## p(2×2)-reconstructed clean Si(100) with buckled dimers, recoil ejection of Si from the surface, 1.18 nm² cell at 0 K, one run after an energy transfer of 8.431 eV knocks the outermost Si outward along the normal, initially 3 Si–Si bonds to the surface
r²SCAN molecular dynamics results
magnetic moment within the Si's atomic spheres (at 7.19 fs): 0.00 μB
magnetic moment within the Si's atomic spheres (at 15.01 fs): 0.00 μB
magnetic moment within the Si's atomic spheres (at 22.51 fs): 0.00 μB
magnetic moment within the Si's atomic spheres (at 33.24 fs): 0.36 μB
magnetic moment within the Si's atomic spheres (at 45.96 fs): 0.44 μB
magnetic moment within the Si's atomic spheres (at 60.44 fs): 0.48 μB